Simulation summary

- InZnAsSe in R3m, #160, biaxially strained by +4.5% in the (0001) plane, cell otherwise fixed: HSE06 hybrid DFT optical absorption threshold at 10 per micron 2.290 eV, optical reflectivity at a wavelength of 589 nm 26.74 %, n at 589 nm 3.093, extinction coefficient k at 589 nm 0.367, n at 193 nm 1.582, extinction coefficient k at 193 nm 2.004
- AlInAsSb in P4/mmm, #123, keeping the InGaAsSb lattice: r2SCAN meta-GGA bulk modulus K 66 GPa
- Zn4Pt4RhIr3Mg4 in P-43m, #215: MACE-MPA-0 (machine-learned potential) bulk modulus K 158 GPa
- BaCdBiF in P4/nmm: revTPSS (remark: doubtful: it includes the strain energy of another functional's geometry) heat of formation -1.74 eV per atom
- NaLaCo4O8 in F-43m: CHGNet 0.3.0 (machine-learned potential) lowest zone-centre optic mode frequency (negative when imaginary) -81.31 1/cm
- PdFe2Te4 in C2/m: r2SCAN meta-GGA (remark: doubtful) average volume per atom 22.9 Å^3/atom
- antifluorite Li2Se in Fm-3m: GW (G0W0 from PBE) calculated smallest direct gap 5.155 eV
- ordered PbS0.2Te0.8 in R-3m, #166, under biaxial strain of +1.5% in the (11-20) plane: r2SCAN meta-GGA conduction-band effective mass 0.16 m_e
- Cu2Au3Sn in Cmmm: PET-MAD-S 1.6 (machine-learned potential) average volume per atom 16.5 Å^3/atom
- NpBr4 in I4_1/amd, #141, under biaxial strain of +2.25% in the (100) plane: r2SCAN meta-GGA total magnetic moment per atom 0.60 Bohr magnetons per atom
- Mg4P2BrCl in I-4, #82: r2SCAN meta-GGA average volume per atom 25.9 Å^3/atom
- ZrS2, ultrathin sheet, keeping the SnS2 lattice: DFT (PBEsol) (remark: without LO-TO splitting) highest-frequency Γ mode without LO–TO splitting 340 1/cm
- Co4NiRu in C2/m, #12, keeping the RuIrCo4 lattice: DFT-LDA total magnetic moment per atom 1.34 Bohr magnetons per atom
- SnGe4C in Cm, -0.5% uniaxial strain along [001]: LAK near-Fermi-level density of states (DOS, window half-width ≈ 0.2 eV) 0.083 states/eV per atom
- AlHf4C2Se in P-6m2, #187: RPA@r²SCAN heat of formation -1.00 eV per atom
- Cr2La3N6 in I4/mmm, #139, alternating spin-up and spin-down (100) planes: DFT (PBEsol) near-Fermi-level density of states (DOS, window half-width ≈ 0.4 eV) 0.515 states/eV per atom